First-principles data

Hf₅Nb₃C₈ [#123], P4/mmm ordered phase, 50% dissimilar pairs / SevenNet-l3i5 (machine-learned potential) / ΔE relative to the P4/mmm ordered structure (17% unlike pairs): -14.66 meV per atom